Simulation summary

Crystal, Symmetry, Case, expt., Method, Remark, γ_surf [J m⁻²]
(0001)-oriented TaW2Mo2 surface, R-3m, 9.1 Å thick, -, HSE06, doubtful: it includes the strain energy of another functional's geometry, 3.38
(11-20)-oriented SrCuBi surface, P6_3/mmc, 6.9 Å thick, -, HSE06, doubtful: it includes the strain energy of another functional's geometry, 0.74
(010)-oriented Ag3GaAl2 surface, Pmmn, 4.4 Å thick, -, PET-OMAD-S (machine-learned potential), -, 1.19
In3P2As, Pmn21, "(100) surface, 4.2 Å film", -, MACE-MPA-0 (machine-learned potential), -, 0.45
(10-10)-oriented Ca3Bi2Sb surface, P6_3/mcm, 21.5 Å thick, -, r²SCAN, doubtful, 0.53
(001)-oriented Ta5Ru6Cu surface, Immm, 19.7 Å thick, -, GGA-PBEsol, -, 2.67
(11-20)-oriented YCu3P2 surface, P-3m1, 7.9 Å thick, -, GGA-PBEsol, -, 1.10
SiO2 (silica), P2_1/c, "(001) slab, 4.1 Å thick", "SiO2 (amorphous): mean surface energy 0.26 J/m² (296 K, total surface energy (enthalpy), heat of solution)", non-SCC DFTB (tight binding), -, 0.68
(11-20)-oriented ordered Ga0.8Al0.2As0.6Sb0.4 surface, R3m, 6.2 Å thick, -, GGA-PBEsol, -, 0.62
(110)-oriented Ni3Cu surface, P4/mmm, 3.5 Å thick, -, HSE06, doubtful: it includes the strain energy of another functional's geometry, 1.34
ScTaO4, P21, "(001) surface, 10.3 Å film", -, MACE-MPA-0 (machine-learned potential), -, 1.55
ScInS2, P63/mmc, "(11-20) surface, 5.5 Å film", -, HSEsol, doubtful: it includes the strain energy of another functional's geometry, 0.74
(100)-oriented Co3Si surface, I4/mmm, 3.5 Å thick, -, GGA-PBEsol, -, 2.76
Ir3InAl2, P4/mmm, "(110) surface, 10.5 Å film", -, WC, doubtful: it includes the strain energy of another functional's geometry, 2.01
(100)-oriented MgAg2Cu surface, I-4m2, 7.9 Å thick, -, GGA-PBEsol, -, 1.17
(0001)-oriented PdAu2Zn2 surface, R-3m, 9.5 Å thick, -, HISS, doubtful: it includes the strain energy of another functional's geometry, 1.08
(100)-oriented Ni2AuCu surface, I-4m2, 7.3 Å thick, -, MACE-MPA-0 (machine-learned potential), -, 1.60
(10-10)-oriented CaHfN2 surface, R-3m, 9.4 Å thick, -, PET-MAD-S 1.6 (machine-learned potential), -, 3.30
(001)-oriented Ca3InGa surface, Cmcm, 10.5 Å thick, -, r²SCAN, -, 0.65
(11-20)-oriented Bi2SbTe surface, R-3m, 13.8 Å thick, -, GGA-PBEsol, -, 0.33
(110)-oriented MgHN surface, Ama2, 3.5 Å thick, -, r²SCAN, -, 0.99
(010)-oriented Cs2CaCd2S4 surface, C2/m, 6.3 Å thick, -, MS1, doubtful: it includes the strain energy of another functional's geometry, 0.51
Ni8SnAs2, P-1, "(001) surface, 6.0 Å film", -, GGA-PBEsol, -, 1.75
(110)-oriented Y5Bi4Se surface, I4/m, 20.6 Å thick, -, SevenNet-l3i5 (machine-learned potential), -, 0.69
(001)-oriented MgPd2 surface, Pnma, 16.2 Å thick, -, GGA-PBEsol, -, 1.59
(11-20)-oriented ordered Sc0.2In0.6Ga0.2N surface, R3m, 5.2 Å thick, -, r²SCAN+rVV10, -, 1.77
(010)-oriented CsMgTlTe2 surface, C2/m, 7.0 Å thick, -, GGA-PBEsol, -, 0.28
RbGaPH, P3m1, "(11-20) surface, 5.9 Å film", -, r²SCAN, -, 0.43
(100)-oriented Sr2MnO3Cl surface, P4/nmm, 7.7 Å thick, -, LDA, doubtful: it includes the strain energy of another functional's geometry, 1.03
Pd3Te4, R-3m, "(10-11) surface, 10.5 Å film", -, r²SCAN, -, 0.63
(101)-oriented Ti2Te surface, I4/mmm, 13.0 Å thick, -, GGA-PBEsol, -, 1.82
(110)-oriented TaMo surface, I4/mmm, 11.2 Å thick, -, EAM (force field), -, 2.50